Calculated properties

With scalar-relativistic Hartree-Fock, we obtain for a pair of neutral Ar and Sc atoms in vacuum (lowest state found, E(AB) − E(A) − E(B)) (remark: not checked against measurements) a pair potential V(r) at r = 3 Å of 0.412 eV, a pair potential V(r) at r = 3.25 Å of 0.281 eV and a pair potential V(r) at r = 3.5 Å of 0.188 eV.

With HSE06 on r2SCAN geometries, we obtain for an O atom (bonded to 2 Ga and 1 Zn; 3.49 Å from the defect) at an O vacancy holding one H (charge -1; as H on metal; the missing O was bonded to 1 Ga and 3 Zn; nearest metals Zn at 1.7 Å, Zn at 1.8 Å, Zn at 2.3 Å, Ga at 2.8 Å and In at 3.5 Å) in amorphous oxide with a metal composition of In:Ga:Zn = 1:2:1 (remark: such values missed their lab check; a learned potential made the glass; metals trap two of the electrons, and in HSE06 such forms are almost never as stable as charge +1) an oxygen-17 quadrupolar coupling C_Q of 5.61 MHz.

With r2SCAN on r2SCAN+rVV10 geometries, we obtain for one N2 molecule in amorphous Al2SiO5 network (remark: not checked against measurements; a learned potential made the glass; in some cells a lower path may be missing, or counted from a lower form of the glass, or the top is approximate, as no saddle converged) a median diffusion barrier over 5 cells (highest point on the lowest-barrier path through the glass, relative to the lowest-energy site) of 2.59 eV.

Calculations on a dangling bond on Si back-bonded to one Ge, one O and one Si near the interface between SiO2 and Si0.5Ge0.5(001) strained to the Si lattice (0.7 Å into the Si0.5Ge0.5 from interface 2, total charge +1, reaction: Si-H → bare Si + H in a nearby bond) with r2SCAN + transition-state theory with a kT/h prefactor (remark: one path at one site in one model; the products have a lower arrangement; the same calculation in HSE06 missed its lab check) yield a log10 of the reverse-reaction rate per second with zero-point vibrational energy correction, 125 °C of 10.8 and a log10 of the reverse-reaction rate per second with zero-point vibrational energy correction, 400 °C of 11.9.

Calculations on a Si atom (bonded to 2 Cl, and to O of the surface) of intact adsorbed SiCl2 on amorphous Al2O3 with 7.2 OH groups/nm² (surface coverage 0.90 nm⁻²) with PBEsol ΔSCF on r2SCAN+rVV10 geometries (remark: its lab check passed, but had no case like this; one small patch, and a learned potential made the glass; the surface is metastable, as it has a lower form; at best metastable, as a reacted form is lower; a bond of the surface opens) yield a Si 2p3/2 BE (vs. E_vac of the adsorbate-free surface, one-point calibration to experiment) of 106.59 eV.

Calculations on a defect-free freestanding 1H-MoS2 monolayer with one Ar atom on it with transition-state theory on rev-vdW-DF2 on r2SCAN+rVV10 geometries (remark: not checked against measurements; rough, by a factor of ten or more; no tunnelling) yield a decadic logarithm of the sheet penetration rate (s⁻¹ per opening, from free gas at 1 bar, 25 °C) of -210.3 and a decadic logarithm of the sheet penetration rate (s⁻¹ per opening, from free gas at 1 bar, 400 °C) of -90.1.

With r2SCAN+rVV10, we obtain for BuOH adsorbed on β-Si3N4(0001) with 6.0 F and 6.0 NH per nm² (coverage 0.67 × 10¹⁴ cm⁻², molecular state) (remark: not checked against measurements) an energy of adsorption, negative when adsorption is favorable of -0.66 eV.

With a mean-field microkinetic model on r2SCAN+rVV10//rev-vdW-DF2 (worse than guessing on published processes), we obtain for thermal ALD of RhAl on Al/Rh-terminated RhAl(110) from RhF6, then AlH3(N(CH3)3) (doses: 10 Pa for 2 s then 100 Pa for 10 s, with 5 s purges) (remark: this model missed its lab check; some by-products' volatility is assumed; saturation is unsure, as dense layers rebuild the surface; no growth of RhAl, with solid C favoured; that may be false, as this functional puts deposition too far uphill; the co-reactant alone keeps depositing its own metal; not yet steady) a net growth per cycle (GPC) of Al at 300 °C of 0.00 atoms/nm², a net growth per cycle (GPC) of Rh at 300 °C of 0.00 atoms/nm², a net growth per cycle (GPC) of Al at 400 °C of -0.014 atoms/nm² and a net growth per cycle (GPC) of Rh at 400 °C of 0.00 atoms/nm².

Calculations on O-deficient, Ho-doped monoclinic Hf0.5Zr0.5O2 (P21/c), 6.25% of cation sites holding Ho and 1.56% of O sites empty for charge neutrality (fully relaxed, single Hf15Zr15Ho2O63 SQS) with r2SCAN yield a tr(ε^S)/3 (static, relative) of 18.5, a smallest principal component of the clamped static dielectric tensor of 15.7, an intermediate principal value of the clamped static dielectric tensor of 19.1 and a greatest principal value of the static relative permittivity tensor at zero strain change of 20.7.

With r2SCAN+rVV10, we obtain for RuCpEt(CO)2 adsorbed on bare Mo(110) (coverage 0.89 × 10¹⁴ cm⁻², molecular state) a total Bader charge summed over the adsorbate atoms, net of nuclear charge of -2.15 e and a ΔWF on adsorption of -0.97 eV.

With RPBE//rev-vdW-DF2, we obtain for the surface reaction PtO(ads) → Pt(ads) + O(ads) on Pt(111) (remark: this method puts whole depositions too far uphill) a reaction energy relative to isolated adsorbed species, without coadsorbate interactions of 0.44 eV.

Calculations on antipolar orthorhombic (Pbca) ZrO2 with Ti on 6.25% of the cation sites (stress-free, one quasi-random Zr30Ti2O64 cell) with HSE06 on r2SCAN+rVV10 geometries (remark: not checked against measurements) yield a HOMO energy relative to the polar Pca2_1 phase, anion-aligned of -0.11 eV and an anion-aligned conduction band edge, with the polar Pca21 phase's conduction band edge as zero of -0.14 eV.

With PBE0-D4//rev-vdW-DF2, we obtain for gaseous Hf2(C6H18N4Si)2(NMe2)4 in the saturated vapor over solid Hf2(C6H18N4Si)2(NMe2)4 (C6H18N4Si has SMILES CN(C)[Si]([N-2])(N(C)C)N(C)C) (molecular crystal, space group P21/c, 2 formula units per primitive cell) (remark: the same calculation in rev-vdW-DF2 missed its lab check on differences between like compounds; melting and decomposition are ignored; this method overstates metal-organics' vapor pressures, on average over tenfold) a mole fraction at T(P_vap = 1 Torr) of 1.

Calculations on O3 adsorbed on 4H-SiC(0001), with one H on each top Si atom (coverage 1.02 per nm², intact) with r2SCAN+rVV10 (remark: at best metastable, as a reacted form is lower in r2SCAN+rVV10) yield an E_def,surf of 0.00 eV, an adsorbate deformation energy of 0.00 eV, an interaction energy between the deformed adsorbate and the deformed surface of -0.18 eV, a dispersion component of the adsorption energy from the nonlocal correlation functional of -0.11 eV, an adsorption-induced change in zero-point energy of 0.02 eV and a largest harmonic wavenumber of the adsorbed species of 1213 1/cm.

Calculations on the H-C pair (H_i–C_N) in AlN (charge -1, spin 1/2, about Cs symmetry, nucleus: N with 4 Al at 1.87 to 1.90 Å, 2.62 Å from the atom with the most spin) with HSE06 (remark: this charge is never the stable one) yield a PAW-sphere p spin population of the atom of 0.019 electrons.

Calculations on an O atom (of a hydroxyl; neighbours Zn at 1.98 Å (which has 3 O), In at 2.18 Å (5 O), Zn at 2.21 Å (5 O); H at 1.012 Å; 1.01 Å from the defect) at an O vacancy holding two H (charge +2; as one H on metal and a hydroxyl; the missing O was bonded to 1 In and 3 Zn; nearest metals Zn at 1.9 Å, Zn at 1.9 Å, In at 2.4 Å, Zn at 2.5 Å and Zn at 3.0 Å) in amorphous oxide of In and Zn in the atomic ratio 1:3 with r2SCAN (remark: not checked against measurements; a learned potential made the glass; without the cell's charged background, about 0.2 eV higher per unit of positive charge; with the core hole its sign may differ) yield an initial-state contribution to the O 1s binding energy shift from the average over O atoms in the defect-free film of 0.66 eV and an initial-state contribution to the O 1s binding energy shift, referenced to the same atom with no defect present of 0.84 eV.